Calculated properties

With r²SCAN, we obtain for the (010) surface of WMo2Ge4Si2 (space group Fmm2) (12.1 Å film) a specific surface energy of 1.76 J/m².

Calculations on the (001) surface plane of orthorhombic perovskite RuCaO3 (7.9 Å film) with GGA-PBEsol (remark: doubtful) yield a specific surface energy of 1.37 J/m².

With HSE, we obtain for the (10-11) surface plane of Co6W7 (space group R-3m, no. 166) (12.2 Å film) (remark: doubtful: it includes the strain energy of another functional's geometry) a specific surface energy of 3.67 J/m².

With GGA-PBEsol, we obtain for the (100) surface plane of AlGa3BAs5 (space group Imm2, no. 44) (5.8 Å film) a specific surface energy of 0.77 J/m².

Calculations on the (010) surface plane of CdSiPAs (space group Cc, no. 9) (12.2 Å film) with r²SCAN yield a specific surface energy of 0.71 J/m².

With r²SCAN, we obtain for the (10-10) surface plane of CuRh4Sc3 (space group R-3m, no. 166) (3.8 Å film) a specific surface energy of 1.98 J/m².

With AM05, we obtain for the (110) surface plane of Al4ScY3 (space group P4/mmm, no. 123) (12.4 Å film) (remark: doubtful: it includes the strain energy of another functional's geometry) a specific surface energy of 1.34 J/m².

Calculations on the (11-20) surface plane of Cu3Ni2Pt (space group P3m1, no. 156) (3.9 Å film) with MACE-MPA-0 (machine-learned potential) yield a specific surface energy of 1.79 J/m².

With r2SCAN+SOC, we obtain for the (100) surface of Nb3Si2 (space group P4/mbm) (13.4 Å film) (remark: doubtful: it includes the strain energy of another functional's geometry) a specific surface energy of 2.57 J/m².

Calculations on the (100) surface plane of TiCs2ClBr5 (space group I4mm, no. 107) (11.2 Å film) with HSE yield a specific surface energy of 0.08 J/m².

With HSE, we obtain for the (100) surface of Zn3SSe2 (space group I-4m2) (3.9 Å film) a specific surface energy of 0.29 J/m².

With r²SCAN, we obtain for the (010) surface of InGa3P2As2 (space group Cm) (6.0 Å film) a specific surface energy of 0.79 J/m².

With PET-OMat-S (machine-learned potential), we obtain for the (100) surface plane of PtIr2Fe (space group I-4m2, no. 119) (7.6 Å film) a specific surface energy of 2.47 J/m².

With r2SCAN+D3(BJ), we obtain for the (100) surface plane of Y4CS3 (space group I4/mmm, no. 139) (8.1 Å film) a specific surface energy of 0.89 J/m².

Calculations on the (11-20) surface plane of GaZnMg (space group P-6m2, no. 187) (6.5 Å film) with r2SCAN+D3(BJ) yield a specific surface energy of 1.07 J/m².

Calculations on the (010) surface plane of Ni2Sc2Si (space group C2/c, no. 15) (10.0 Å film) with AM05 (remark: doubtful: it includes the strain energy of another functional's geometry) yield a specific surface energy of 2.01 J/m².